First-principles data

formula, symmetry, case, method, result
Fe3HoB2, No. 191, -, PET-OMat-S (machine-learned potential), cell volume per atom 11.2 Å^3/atom
Sc8C2O, No. 12, "neutral point defect H_i, 33-atom cell, chemical potentials of the pure elements", DFT-PBEsol, formation enthalpy -1.02 eV